First-principles data

K(110)/Ta-terminated Ta2N(0001) stack; r2SCAN+rVV10; interfacial work of separation 1.26 J m-2; Wad (capped at 2γ_metal) 0.265 J m-2; contact angle 0 degrees; interfacial separation 3.16 Å
C2/m NbTe2(20-1) on F-43m ZnS(100); r2SCAN+rVV10 (remark: this method failed a lab check: work of separation); interfacial work of separation 0.326 J m-2
Ta3Al2C(110)/CaO(100) interface, lattice match 2; r2SCAN+rVV10 (remark: this method failed a lab check: work of separation); interfacial work of separation 1.30 J m-2
Nb3Te(110)/Ta2O5(100) interface; r2SCAN+rVV10 (remark: this method failed a lab check: work of separation); interfacial work of separation 2.60 J m-2
Pm-3m TlCl(100) on P63mc ZnO(11-20); r2SCAN+rVV10; interfacial work of separation 0.466 J m-2; shortest distance across the interface 2.55 Å; interface dipole -0.784 eV
cubic ZrO2(111)/SrV2O6(001) interface, lattice match 3; r2SCAN+rVV10; interfacial work of separation 1.30 J m-2; shortest distance across the interface 2.13 Å; interface dipole 0.201 eV
KCl(110)/CuInTe2(110) interface, lattice match 2; r2SCAN+rVV10; interfacial work of separation 0.453 J m-2; shortest distance across the interface 2.53 Å; interface dipole -1.65 eV
Al(111)/Bi4O7(100) interface, lattice match 2; r2SCAN+rVV10 (remark: this method failed a lab check: work of separation); interfacial work of separation 2.77 J m-2
SiS2(010)/t-HfO2(001) interface; r2SCAN+rVV10; interfacial work of separation 0.195 J m-2; shortest distance across the interface 3.14 Å; interface dipole -0.181 eV
P4/mbm YB4(110) on Fm-3m Co2MnSi(211); r2SCAN+rVV10; interfacial work of separation 3.58 J m-2; shortest distance across the interface 1.94 Å; work function difference (film minus the substrate) 0.152 eV
SiS2(100)/Ge4As2Te7(0001) interface; r2SCAN+rVV10; interfacial work of separation 0.143 J m-2; shortest distance across the interface 3.73 Å; interface dipole -0.0800 eV
Pd(100)/Mg3Nb6O11(01-12) interface; r2SCAN+rVV10 (remark: this method failed a lab check: work of separation); interfacial work of separation 2.61 J m-2
Au(111)/VN(110) stack; r2SCAN+rVV10; interfacial work of separation 2.12 J m-2; Wad (capped at 2γ_metal) 2.12 J m-2; contact angle 43.3 degrees; interfacial separation 2.26 Å
Pd2B(101)/BiGaO3(001) interface; r2SCAN+rVV10 (remark: this method failed a lab check: work of separation); interfacial work of separation 1.77 J m-2
Na(110)/AcH2(111) interface; r2SCAN+rVV10; interfacial work of separation 0.568 J m-2; shortest distance across the interface 2.45 Å; work function difference (film minus the substrate) 0.577 eV
Li(110)/Zn(0001) interface; r2SCAN+rVV10; interfacial work of separation 1.36 J m-2; shortest distance across the interface 2.56 Å; work function difference (film minus the substrate) -0.930 eV
R32 Ni3S2(10-11) on Fm-3m Au(100); r2SCAN+rVV10; interfacial work of separation 1.60 J m-2; shortest distance across the interface 2.57 Å; work function difference (film minus the substrate) -0.520 eV
Mo(100)/LiH(100) interface; r2SCAN+rVV10 (remark: this method failed a lab check: work of separation); interfacial work of separation 1.65 J m-2
MgCu2(111)/Pt(111) interface; r2SCAN+rVV10; interfacial work of separation 4.43 J m-2; shortest distance across the interface 2.57 Å; work function difference (film minus the substrate) -1.79 eV
GeSe(001)/ZnTe(110) interface; r2SCAN+rVV10; interfacial work of separation 0.260 J m-2; shortest distance across the interface 2.50 Å; interface dipole -0.0794 eV
PdS2(001)/Ag2SO4(011) interface; r2SCAN+rVV10; interfacial work of separation 0.532 J m-2; shortest distance across the interface 2.55 Å; interface dipole -0.726 eV
Zr3Al3C5(0001)/In(101) interface; r2SCAN+rVV10; interfacial work of separation 1.88 J m-2; shortest distance across the interface 2.77 Å; work function difference (film minus the substrate) -1.14 eV
CoAl(110)/NiSi(001) interface; r2SCAN+rVV10; interfacial work of separation 3.54 J m-2; shortest distance across the interface 2.23 Å; work function difference (film minus the substrate) 0.412 eV
ScAlN2(100) [wurtzite (11-20)]/ZnAs(001) interface; r2SCAN+rVV10; interfacial work of separation 1.28 J m-2; shortest distance across the interface 1.91 Å; interface dipole -0.250 eV
Al(111)/Ba3SiO5(001) interface, lattice match 3; r2SCAN+rVV10 (remark: this method failed a lab check: work of separation); interfacial work of separation 1.08 J m-2
In(101)/PrPt2(100) interface, lattice match 2; r2SCAN+rVV10; interfacial work of separation 2.31 J m-2; shortest distance across the interface 2.68 Å; work function difference (film minus the substrate) -0.260 eV
Fm-3m PbF2(111) on Cmc21 Ag5SbS4(110); r2SCAN+rVV10; interfacial work of separation 0.422 J m-2; shortest distance across the interface 2.33 Å; interface dipole -0.697 eV
R-3m RbErS2(10-14) on F-43m SiC(110); r2SCAN+rVV10; interfacial work of separation 1.29 J m-2; shortest distance across the interface 2.28 Å; interface dipole -2.15 eV
R-3m B13C2(01-15) on I4/mcm Ir3Si(101); r2SCAN+rVV10; interfacial work of separation 4.01 J m-2; shortest distance across the interface 1.93 Å; work function difference (film minus the substrate) -0.735 eV
I-42d AgGaS2(110) on Fm-3m LiBr(110); r2SCAN+rVV10; interfacial work of separation 0.397 J m-2; shortest distance across the interface 2.46 Å; interface dipole 0.889 eV
Sm(0001)/Ba3SnO(110) interface; r2SCAN+rVV10; interfacial work of separation 0.796 J m-2; shortest distance across the interface 3.30 Å; work function difference (film minus the substrate) 1.61 eV
Fm-3m Al(100) on P3121 Te(10-10); r2SCAN+rVV10 (remark: this method failed a lab check: work of separation); interfacial work of separation 1.04 J m-2